First-principles data

According to HSE06, Pb5 S1 Se3 Te1 [I4mm] (uniaxially strained by -1.5% along [001]) has an average transverse strain of 0.176 %.
At the r2SCAN level, Ge1 Mg4 Mn4 Si3 [I4mm] (uniaxially strained by +0.5% along [110]) (remark: not the ground state; doubtful: the cells may be in different spin or electronic states, so their differences needn't come from the stated change) shows an average transverse strain of 1.197 %.
At the r2SCAN level, Mg1 S2 Se2 Zn3 [R3m] (uniaxially strained by -1% along [0001]) shows an average transverse strain of 0.258 %.
At the HSE06 level, Cu1 F1 Se1 Sr1 [P4/nmm] (uniaxially strained by +1% along [110]) shows an average transverse strain of -0.351 %.
At the r2SCAN level, Ta4Mo [R-3m] (+1.5% uniaxial strain along [11-20]) shows an average transverse strain of -0.510 %.
At the r2SCAN+D3(BJ) level, Sb2 Se2 Te1 [R3m] (uniaxially strained by +2.4% along [11̄00]) shows an average transverse strain of -0.764 %.
According to r2SCAN, SiGe4C [P3m1] (+1.5% uniaxial strain along [1-100]) has an average transverse strain of -0.328 %.
According to r2SCAN, Au2 Ba1 La1 Sn2 [P3̄m1] (uniaxially strained by +0.5% along [0001]) has an average transverse strain of -0.115 %.
According to HSE06, Ba2SSe [R-3m] (-1.6% uniaxial strain along [0001]) has an average transverse strain of 0.499 %.
According to r2SCAN, Ni1 Rh5 [P4/mmm] (uniaxially strained by +2% along [001]) has an average transverse strain of -0.636 %.
At the PBEsol level, Cd1 Mg2 O4 Zn1 [R3̄m] (uniaxially strained by +3% along [0001]) shows an average transverse strain of -0.725 %.
At the r2SCAN level, wurtzite aluminum arsenide [P6₃mc] (uniaxially strained by +2.4% along [0001]) shows an average transverse strain of -0.408 %.
At the r2SCAN level, In1 P1 S4 [I4̄] (uniaxially strained by +1% along [001]) shows an average transverse strain of -0.476 %.
At the r2SCAN level, wurtzite zinc sulfide (uniaxially strained by -3% along [11̄00]) shows an average transverse strain of 0.870 %.
At the r2SCAN level, CaYPt2 [P4/mmm] (+0.75% uniaxial strain along [001]) shows an average transverse strain of -0.207 %.
According to r2SCAN, Bi1 Sb1 Zr2 [R3m] (uniaxially strained by -0.75% along [0001]) has an average transverse strain of 0.332 %.